First-principles data

r2SCAN+D3(BJ) run on trigonal RhNi3Se8 (space group P-3m1, trigonal), freestanding sheet, 1 layer finished: mean nearest-neighbour (NN) spacing = 2.383 Å, geometric thickness (center to center of the outermost atoms) = 2.651 Å, lattice parameter a = 6.955 Å
r2SCAN run on Cr2B (space group I4/mcm), (100) surface, 5.1 Å film (remark: doubtful) finished: mean nearest-neighbour (NN) spacing = 2.114 Å, extent of the slab's atomic coordinates along the surface normal = 4.491 Å, shortest interatomic distance = 2.058 Å
HSE06 run on rhombohedral ScInSe2 (11-20) (space group R3m, rhombohedral), 9.6 Å film finished: mean nearest-neighbour (NN) spacing = 2.673 Å, extent of the slab's atomic coordinates along the surface normal = 8.429 Å, shortest interatomic distance = 2.550 Å
HSE06 run on SrMgSe2 (space group R-3m), (10-10) surface, 9.5 Å film finished: mean nearest-neighbour (NN) spacing = 2.692 Å, extent of the slab's atomic coordinates along the surface normal = 10.41 Å, shortest interatomic distance = 2.451 Å
HSE06 run on monoclinic Pb2HgS3 (001) (space group C2/m, monoclinic), 12.0 Å film finished: mean nearest-neighbour (NN) spacing = 2.548 Å, extent of the slab's atomic coordinates along the surface normal = 10.90 Å, shortest interatomic distance = 2.406 Å
r2SCAN run on orthorhombic MnGaB (110) (space group Cmmm, orthorhombic), 8.3 Å film finished: mean nearest-neighbour (NN) spacing = 2.080 Å, extent of the slab's atomic coordinates along the surface normal = 7.631 Å, shortest interatomic distance = 1.732 Å
HSE06 run on alpha-PbCl2-type MnF2 (001), 10.3 Å film (remark: not the ground state) finished: mean nearest-neighbour (NN) spacing = 2.061 Å, extent of the slab's atomic coordinates along the surface normal = 10.47 Å, shortest interatomic distance = 2.059 Å
r2SCAN run on rhombohedral Ti2Pd2Sn (10-11) (space group R-3m, rhombohedral), 11.1 Å film finished: mean nearest-neighbour (NN) spacing = 2.628 Å, extent of the slab's atomic coordinates along the surface normal = 10.03 Å, shortest interatomic distance = 2.462 Å
r2SCAN run on tetragonal TiRuPtAl (110) (space group P4mm, tetragonal), 8.9 Å film finished: mean nearest-neighbour (NN) spacing = 2.548 Å, extent of the slab's atomic coordinates along the surface normal = 6.800 Å, shortest interatomic distance = 2.421 Å
r2SCAN run on YPt2GaGe (space group P4/nmm), (100) surface, 8.3 Å film finished: mean nearest-neighbour (NN) spacing = 2.571 Å, extent of the slab's atomic coordinates along the surface normal = 6.936 Å, shortest interatomic distance = 2.414 Å
r2SCAN run on rhombohedral K4ZnSb2 (10-10) (space group R-3m, rhombohedral), 8.6 Å film finished: mean nearest-neighbour (NN) spacing = 3.019 Å, extent of the slab's atomic coordinates along the surface normal = 8.763 Å, shortest interatomic distance = 2.436 Å
r2SCAN run on rhombohedral Ag2Cu7 (11-20) (space group R-3, rhombohedral), 9.1 Å film finished: mean nearest-neighbour (NN) spacing = 2.490 Å, extent of the slab's atomic coordinates along the surface normal = 7.755 Å, shortest interatomic distance = 2.412 Å
r2SCAN run on BaPdGe2 (space group R-3m), (11-20) surface, 12.8 Å film finished: mean nearest-neighbour (NN) spacing = 2.754 Å, extent of the slab's atomic coordinates along the surface normal = 11.30 Å, shortest interatomic distance = 2.505 Å
r2SCAN run on BaOsFeO6 (space group P312), (11-20) surface, 10.2 Å film finished: mean nearest-neighbour (NN) spacing = 1.904 Å, extent of the slab's atomic coordinates along the surface normal = 11.19 Å, shortest interatomic distance = 1.668 Å
r2SCAN run on monoclinic CaPtGe (001) (space group P21/c, monoclinic), 3.5 Å film finished: mean nearest-neighbour (NN) spacing = 2.505 Å, extent of the slab's atomic coordinates along the surface normal = 2.196 Å, shortest interatomic distance = 2.360 Å
r2SCAN run on RhAl3 (space group P63/mmc), (11-20) surface, 6.4 Å film finished: mean nearest-neighbour (NN) spacing = 2.478 Å, extent of the slab's atomic coordinates along the surface normal = 4.442 Å, shortest interatomic distance = 2.357 Å
r2SCAN run on KRh2As2 (space group I4/mmm), (101) surface, 11.4 Å film finished: mean nearest-neighbour (NN) spacing = 2.591 Å, extent of the slab's atomic coordinates along the surface normal = 10.57 Å, shortest interatomic distance = 2.344 Å
HSE06 run on Rb2PdBr4Cl2 (space group I4/mmm), (101) surface, 17.6 Å film finished: mean nearest-neighbour (NN) spacing = 2.654 Å, extent of the slab's atomic coordinates along the surface normal = 15.06 Å, shortest interatomic distance = 2.316 Å
r2SCAN run on Mg2Rh (space group Cmcm), (001) surface, 13.4 Å film finished: mean nearest-neighbour (NN) spacing = 2.633 Å, extent of the slab's atomic coordinates along the surface normal = 12.82 Å, shortest interatomic distance = 2.549 Å
r2SCAN run on orthorhombic SrCrMn2F8 (100) (space group Cmmm, orthorhombic), 3.5 Å film (remark: not the ground state) finished: mean nearest-neighbour (NN) spacing = 2.045 Å, extent of the slab's atomic coordinates along the surface normal = 2.631 Å, shortest interatomic distance = 1.932 Å
r2SCAN run on CuHgInTe3 (space group Cm), (010) surface, 6.7 Å film finished: mean nearest-neighbour (NN) spacing = 2.632 Å, extent of the slab's atomic coordinates along the surface normal = 5.059 Å, shortest interatomic distance = 2.515 Å
r2SCAN run on hexagonal CaY2Ag6 (10-10) (space group P6/mmm, hexagonal), 7.0 Å film finished: mean nearest-neighbour (NN) spacing = 2.876 Å, extent of the slab's atomic coordinates along the surface normal = 4.971 Å, shortest interatomic distance = 2.776 Å
r2SCAN run on monoclinic SrTcO3 (100) (space group C2/m, monoclinic), 12.2 Å film finished: mean nearest-neighbour (NN) spacing = 1.996 Å, extent of the slab's atomic coordinates along the surface normal = 9.889 Å, shortest interatomic distance = 1.812 Å
HSE06 run on monoclinic Lu2Zr2O7 (010) (space group C2/m, monoclinic), 9.2 Å film finished: mean nearest-neighbour (NN) spacing = 2.002 Å, extent of the slab's atomic coordinates along the surface normal = 8.188 Å, shortest interatomic distance = 1.922 Å